[PET-OMat-S (machine-learned potential)] rhombohedral Ba₂LaTaSe₆ [No. 148]: mean atomic volume = 31 A^3/atom
[PET-OMat-S (machine-learned potential)] tetragonal LuCoIrGe₂ [No. 119], under biaxial strain of +0.75% in the (001) plane: mean atomic volume = 17 A^3/atom
[LDA] monoclinic ordered SrPb₂Te₂.₅S₀.₅ [No. 12]: mean atomic volume = 32 A^3/atom
[r²SCAN] monoclinic Au₆Sb₃TeSe₂ [No. 8]: mean atomic volume = 23 A^3/atom